1. Ta4Nb3Co6 [R-3m]: DFT (r2SCAN) 5d-projected electron count per Ta site in the occupied bands 4.0, occupied Ta 5d band centre relative to EF -2.39 eV, 4d-projected electron count per Nb site in the occupied bands 4.4, occupied Nb 4d band centre relative to EF -2.57 eV, 3d-projected electron count per Co site in the occupied bands 7.8, occupied Co 3d band centre relative to EF -2.22 eV